Computed values

the vapor-phase ligand metathesis of ZrHCl3 with AlH3 giving ZrH2Cl2 and AlH2Cl was studied in collision-limit rate theory on r2SCAN-D4//ωB97X-D3(BJ) (remark: not checked against measurements; no saddle was found, and the real rate may be far lower; the pair may be trapped as a complex), where its upper bound on log10(k∞/cm³ molecule⁻¹ s⁻¹) at 100 °C equals -15.7, its upper bound on log10(k∞/cm³ molecule⁻¹ s⁻¹) at 200 °C equals -14.1, its upper bound on log10(k∞/cm³ molecule⁻¹ s⁻¹) at 300 °C equals -13.0 and its upper bound on log10(k∞/cm³ molecule⁻¹ s⁻¹) at 400 °C equals -12.3.

the gas-phase formation of RhH2Cl and HCl from RhHCl2 and H2 by protonolysis was studied in collision-limit rate theory on CCSD(T)//ωB97X-D3(BJ) (remark: the same calculation in ωB97M-V missed its lab check on rates; no saddle was found, and the real rate may be far lower; a large T1 diagnostic; one step's saddle wasn't found in DFT; the pair may lose H2 instead; needs a change of spin, so may be far slower), where its singlet-channel upper bound on log₁₀[k∞(100 °C)/(cm³ molecule⁻¹ s⁻¹)] equals -10.1, its singlet-channel upper bound on log₁₀[k∞(200 °C)/(cm³ molecule⁻¹ s⁻¹)] equals -9.8, its singlet-channel upper bound on log₁₀[k∞(300 °C)/(cm³ molecule⁻¹ s⁻¹)] equals -9.6 and its singlet-channel upper bound on log₁₀[k∞(400 °C)/(cm³ molecule⁻¹ s⁻¹)] equals -9.5.

Within collision-limit rate theory on PW6B95-D3(BJ)//ωB97X-D3(BJ), the gas-phase protolysis Ti(NH2)3Cl + NH3 → Ti(NH2)4 + HCl (remark: the same calculation in ωB97M-V missed its lab check on rates; no saddle was found, and the real rate may be far lower) is found to have an upper bound on log10(k∞/cm³ molecule⁻¹ s⁻¹) at 100 °C of -23.8, an upper bound on log10(k∞/cm³ molecule⁻¹ s⁻¹) at 200 °C of -20.6, an upper bound on log10(k∞/cm³ molecule⁻¹ s⁻¹) at 300 °C of -18.5 and an upper bound on log10(k∞/cm³ molecule⁻¹ s⁻¹) at 400 °C of -17.0.

Within collision-limit rate theory on PBE0-D3(BJ)//ωB97X-D3(BJ), the gas-phase ligand exchange Cu(dmap)2 + SiH3N(CH3)2 → Cu(N(CH3)2)(dmap) + SiH3OCH(CH2N(CH3)2)(CH3) (dmap: 1-dimethylamino-2-propoxide) (remark: not checked against measurements; no saddle was found, and the real rate may be far lower; a second search found a slower path, over a saddle) is found to have an upper bound on log10(k∞/cm³ molecule⁻¹ s⁻¹) at 100 °C of -14.6, an upper bound on log10(k∞/cm³ molecule⁻¹ s⁻¹) at 200 °C of -13.1, an upper bound on log10(k∞/cm³ molecule⁻¹ s⁻¹) at 300 °C of -12.2 and an upper bound on log10(k∞/cm³ molecule⁻¹ s⁻¹) at 400 °C of -11.6.

the protolytic ligand substitution of InF3(g) with CH3CH(CH3)OH(g) that produces In(CH3CH(CH3)O)F2(g) and releases HF(g) was studied in collision-limit rate theory on PBE0-D3(BJ)//ωB97X-D3(BJ) (remark: the same calculation in ωB97M-V missed its lab check on rates; no saddle was found, and the real rate may be far lower; the pair may be trapped as a complex), where its upper bound on log10(k∞/cm³ molecule⁻¹ s⁻¹) at 100 °C equals -12.2, its upper bound on log10(k∞/cm³ molecule⁻¹ s⁻¹) at 200 °C equals -12.0, its upper bound on log10(k∞/cm³ molecule⁻¹ s⁻¹) at 300 °C equals -11.8 and its upper bound on log10(k∞/cm³ molecule⁻¹ s⁻¹) at 400 °C equals -11.7.

the gas-phase formation of Sc(CH3O)3 and HCl from Sc(CH3O)2Cl and CH3OH by protonolysis was studied in collision-limit rate theory on r2SCAN-D4//ωB97X-D3(BJ) (remark: the same calculation in ωB97M-V missed its lab check on rates; no saddle was found, and the real rate may be far lower), where its upper bound on log10(k∞/cm³ molecule⁻¹ s⁻¹) at 100 °C equals -16.3, its upper bound on log10(k∞/cm³ molecule⁻¹ s⁻¹) at 200 °C equals -15.0, its upper bound on log10(k∞/cm³ molecule⁻¹ s⁻¹) at 300 °C equals -14.1 and its upper bound on log10(k∞/cm³ molecule⁻¹ s⁻¹) at 400 °C equals -13.5.

Within collision-limit rate theory on PW6B95-D3(BJ)//ωB97X-D3(BJ), the gas-phase protolysis Co(tmeda)Cl2 + HN(CH3)2 → Co(N(CH3)2)(tmeda)Cl + HCl (tmeda: tetramethylethylenediamine) (remark: the same calculation in ωB97M-V missed its lab check on rates; no saddle was found, and the real rate may be far lower) is found to have an upper bound on log10(k∞/cm³ molecule⁻¹ s⁻¹) at 100 °C of -29.1, an upper bound on log10(k∞/cm³ molecule⁻¹ s⁻¹) at 200 °C of -25.2, an upper bound on log10(k∞/cm³ molecule⁻¹ s⁻¹) at 300 °C of -22.6 and an upper bound on log10(k∞/cm³ molecule⁻¹ s⁻¹) at 400 °C of -20.8.

the vapor-phase ligand metathesis of AlF3 with Ga(CH3)3 giving Al(CH3)F2 and Ga(CH3)2F was studied in collision-limit rate theory on CCSD(T)//ωB97X-D3(BJ) (remark: not checked against measurements; no saddle was found, and the real rate may be far lower; the pair may be trapped as a complex), where its upper bound on log10(k∞/cm³ molecule⁻¹ s⁻¹) at 100 °C equals -14.6, its upper bound on log10(k∞/cm³ molecule⁻¹ s⁻¹) at 200 °C equals -13.2, its upper bound on log10(k∞/cm³ molecule⁻¹ s⁻¹) at 300 °C equals -12.3 and its upper bound on log10(k∞/cm³ molecule⁻¹ s⁻¹) at 400 °C equals -11.7.

the gas-phase formation of Ti(NH2)4 and HBr from Ti(NH2)3Br and NH3 by protonolysis was studied in collision-limit rate theory on r2SCAN-D4//ωB97X-D3(BJ) (remark: the same calculation in ωB97M-V missed its lab check on rates; no saddle was found, and the real rate may be far lower), where its upper bound on log10(k∞/cm³ molecule⁻¹ s⁻¹) at 100 °C equals -24.4, its upper bound on log10(k∞/cm³ molecule⁻¹ s⁻¹) at 200 °C equals -21.1, its upper bound on log10(k∞/cm³ molecule⁻¹ s⁻¹) at 300 °C equals -18.9 and its upper bound on log10(k∞/cm³ molecule⁻¹ s⁻¹) at 400 °C equals -17.3.

the gas-phase protolysis HfF4 + CH3SH → Hf(CH3S)F3 + HF was studied in collision-limit rate theory on CCSD(T)//ωB97X-D3(BJ) (remark: the same calculation in ωB97M-V missed its lab check on rates; no saddle was found, and the real rate may be far lower), where its upper bound on log10(k∞/cm³ molecule⁻¹ s⁻¹) at 100 °C equals -22.3, its upper bound on log10(k∞/cm³ molecule⁻¹ s⁻¹) at 200 °C equals -19.6, its upper bound on log10(k∞/cm³ molecule⁻¹ s⁻¹) at 300 °C equals -17.8 and its upper bound on log10(k∞/cm³ molecule⁻¹ s⁻¹) at 400 °C equals -16.6.

Within collision-limit rate theory on PBE0-D3(BJ)//ωB97X-D3(BJ), the gas-phase protolysis Co(acac)2 + HN(CH3)2 → Co(N(CH3)2)(acac) + Hacac (Hacac: acetylacetone (enol), acac: acetylacetonate) (remark: the same calculation in ωB97M-V missed its lab check on rates; no saddle was found, and the real rate may be far lower) is found to have an upper bound on log10(k∞/cm³ molecule⁻¹ s⁻¹) at 100 °C of -28.0, an upper bound on log10(k∞/cm³ molecule⁻¹ s⁻¹) at 200 °C of -23.7, an upper bound on log10(k∞/cm³ molecule⁻¹ s⁻¹) at 300 °C of -20.9 and an upper bound on log10(k∞/cm³ molecule⁻¹ s⁻¹) at 400 °C of -18.9.

Within collision-limit rate theory on PW6B95-D3(BJ)//ωB97X-D3(BJ), the gas-phase ligand exchange HfHF3 + AlH3 → HfH2F2 + AlH2F (remark: not checked against measurements; no saddle was found, and the real rate may be far lower; the pair may be trapped as a complex) is found to have an upper bound on log10(k∞/cm³ molecule⁻¹ s⁻¹) at 100 °C of -14.7, an upper bound on log10(k∞/cm³ molecule⁻¹ s⁻¹) at 200 °C of -13.4, an upper bound on log10(k∞/cm³ molecule⁻¹ s⁻¹) at 300 °C of -12.5 and an upper bound on log10(k∞/cm³ molecule⁻¹ s⁻¹) at 400 °C of -11.9.

the gas-phase formation of RhClI2 and HCl from RhCl2I and HI by protonolysis was studied in collision-limit rate theory on PW6B95-D3(BJ)//ωB97X-D3(BJ) (remark: the same calculation in ωB97M-V missed its lab check on rates; no saddle was found, and the real rate may be far lower; a ground state's spin is unsure; needs a change of spin, so may be far slower), where its singlet-channel upper bound on log₁₀[k∞(100 °C)/(cm³ molecule⁻¹ s⁻¹)] equals -9.6, its singlet-channel upper bound on log₁₀[k∞(200 °C)/(cm³ molecule⁻¹ s⁻¹)] equals -9.6, its singlet-channel upper bound on log₁₀[k∞(300 °C)/(cm³ molecule⁻¹ s⁻¹)] equals -9.5 and its singlet-channel upper bound on log₁₀[k∞(400 °C)/(cm³ molecule⁻¹ s⁻¹)] equals -9.5.